According to r²SCAN with HSE06 band edges, Si on B's site in B [Pnnm] (site 4g at 0.33 0.98 0) (remark: further charges may be stable) has a transition level above valence band (+1/0) of 2.17 eV and a transition level below conduction band (+1/0) of 0.04 eV.
According to HSE06, a N_O center in Pb₂NbO₂(SeO₃)₂Cl [#4] (Wyckoff position 2a (0.44, 0.22, 0.37)) (remark: further charges may be stable) has a transition level above valence band (+3/-1) of 1.38 eV and a transition level below conduction band (+3/-1) of 2.21 eV.
According to r²SCAN with HSE06 band edges, a W_Nb center in Nb₂O₅ [#1] (Wyckoff position 1a (0.71, 0.47, 0.0)) (remark: Its formation energy is below zero at every Fermi level, so either the crystal takes up this defect in bulk, or a competing phase that would limit it isn't listed) has a transition level above valence band (+1/0) of 3.04 eV and a transition level below conduction band (+1/0) of 0.01 eV.
According to r2SCAN, Na_Ca–O_F in fluorite CaF₂ (remark: the host may rearrange around Na_Ca–O_F(0)) has a transition level above valence band (0/-1) of 1.79 eV.
At the HSE06 level, a Hᵢ center in AgInP₂Se₆ [#163] shows a transition level above valence band (+1/-1) of 1.02 eV and a transition level below conduction band (+1/-1) of 0.43 eV.
According to DD-RSH-CAM, interstitial H in CaGeO3 perovskite [Pnma] has a transition level above valence band (+1/0) of 5.15 eV and a transition level below conduction band (+1/0) of 0.02 eV.
According to r²SCAN+rVV10 with HSE06 band edges, an Al_Sn center in stannite-type Cu₂HgSnTe₄ has a transition level above valence band (0/-1) of 0.03 eV and a transition level below conduction band (0/-1) of 0.36 eV.
At the HSE06 level, a v_Se center in defect chalcopyrite HgAl₂Se₄ [#82] shows a transition level above valence band (+2/0) of 1.23 eV, a transition level below conduction band (+2/0) of 1.18 eV, a transition level above valence band (0/-1) of 2.23 eV and a transition level below conduction band (0/-1) of 0.18 eV.
According to HSE06, P on Ge's site next to P on Ge's site in zinc-blende SiGe [F-43m] (an ordered alloy) (remark: P_Ge–P_Ge(0) can rearrange into a lower defect; P_Ge–P_Ge can rearrange into a lower defect) has a transition level above valence band (+1/0) of 1.08 eV and a transition level below conduction band (+1/0) of 0.02 eV.
At the r²SCAN with HSE06 band edges level, a Li_Mg center in inverse spinel Mg₂SnO₄ [#74] (site multiplicity 4, Wyckoff letter e, coordinates 0 0.25 0.64) (remark: further charges may be stable) shows a transition level above valence band (0/-1) of 1.64 eV and a transition level below conduction band (0/-1) of 2.84 eV.
According to r²SCAN+rVV10 with HSE06 band edges, a N_Te center in HgZnTe₂ [#115] has a transition level above valence band (0/-1) of 0.02 eV and a transition level below conduction band (0/-1) of 0.95 eV.
According to r²SCAN+rVV10 with HSE06 band edges, a Sr_Au center in Au₂(SeO₃)₂(SeO₄) [#36] (remark: further charges may be stable) has a transition level above valence band (0/-1) of 1.43 eV and a transition level below conduction band (0/-1) of 1.23 eV.